Q: What does HSE give for CsScMgF₆ (P312)?
A: The calculated band gap is 8.95 eV.